formula & space group & case & theory & remark & result \\
\hline
rhombohedral Al$_2$Zn$_3$SeS$_5$ & R3 & electrons & r2SCAN with spin–orbit coupling & - & highest power factor normalised by the relaxation time at 300 K with a Seebeck coefficient of magnitude no less than 100 microvolts per K 2.0 ×10¹⁰ W/(m K² s); highest power factor normalised by the relaxation time at 600 K with a Seebeck coefficient of magnitude no less than 100 microvolts per K 32 ×10¹⁰ W/(m K² s) \\
orthorhombic ordered ZnSn$_{0.5}$Si$_{0.5}$N$_2$ & Pmn2$_1$ & electrons & r2SCAN with spin–orbit coupling & - & maximum PF/τ at 300 K 1.9 ×10¹⁰ W/(m K² s); maximum PF/τ at 600 K 5.2 ×10¹⁰ W/(m K² s); maximum PF/τ at 900 K 9.4 ×10¹⁰ W/(m K² s) \\
monoclinic Nb$_2$O$_3$ & C2/c & electrons & HSE06 with spin–orbit coupling & - & maximum PF/τ at 300 K 0.032 ×10¹⁰ W/(m K² s); maximum PF/τ at 600 K 0.61 ×10¹⁰ W/(m K² s); maximum PF/τ at 900 K 1.6 ×10¹⁰ W/(m K² s) \\
cubic BiSm & Fm-3m & electrons & r2SCAN with spin–orbit coupling & The undoped crystal's own electrons and holes change the coefficient by 10 μV/K or more up to 10²¹ per cm³ at 300 K, up to 10²¹ at 600 K and up to 10²¹ at 900 K, and the second set's often at heavier doping and lower temperature too. Those values hang on the overlap, and on giving electrons and holes the same relaxation time. r2SCAN can close a real gap. In the DFT code and without spin-orbit coupling, HSE06 gives these bands no gap & maximum PF/τ at 300 K 1.6 ×10¹⁰ W/(m K² s); maximum PF/τ at 600 K 6.2 ×10¹⁰ W/(m K² s); maximum PF/τ at 900 K 13 ×10¹⁰ W/(m K² s) \\